HISS predicts that interstitial H near the interface of amorphous SiO2 on amorphous InGaZnO4 (0.6 Å into the amorphous InGaZnO4 from interface 2, bonded to 1 O at charge +1, bonded to 1 O at charge -1) (remark: one site in one model; shallow levels aren't counted; its depth differs with its charge) has a stable charge across the gap of amorphous InGaZnO4 of 1 e.

HISS gives an O vacancy with 2 La in place of 2 Hf beside it near the interface of amorphous HfO2 on amorphous InGaZnO4 (0.0 Å into the amorphous HfO2 from interface 1) (remark: one site in one model; shallow levels aren't counted; includes a wider rearrangement of the stack) a stable charge across the gap of amorphous InGaZnO4 of 0.00 e.

r²SCAN gives In_Al near the a-Al2O3/a-InGaZnO4 interface (at a depth of 0.8 Å in amorphous Al2O3 from interface 1, 4-fold coordinated by O) (remark: one site in one model; shallow levels aren't counted) a stable charge across the gap of amorphous InGaZnO4 of 0.00 e.